With SCAN, we obtain for a neutral Si vacancy defect (Vac_Si) in orthorhombic PtSi (supercell of 32 atoms, under silicon-rich conditions) (remark: doubtful: it includes the strain energy of another functional's geometry) an E_f of 0.80 eV.